[GGA-PBEsol] Pt2NiCuAl5 (space group P3m1), (11-20) surface, 4.0 Å film: WF = 4.53 eV
[AM05] BiPdSb (space group P-1, #2), (001)-oriented surface, 19.0 Å film: WF = 3.81 eV